Calculated properties

β-Ga₂O₃ (C2/m), C(O) defect, three-coordinated O site next to two tetrahedral Ga, q = -1, 1 unpaired electron / GGA-PBEsol / on-site force constant of C along the softest direction 4.4 eV/Å² / on-site force constant of C along the intermediate principal axis 27.6 eV/Å² / largest eigenvalue of the on-site force-constant matrix of C 30.8 eV/Å²